According to DFT-HSE06, tetragonal MnFeCu4Ga6 (I4/mmm, No. 139) (remark: doubtful: it includes the strain energy of another functional's geometry) has a mixing energy relative to FeCu2Ga3 and MnCu2Ga3 in the P4/mmm structure of 16.85 meV atom⁻¹.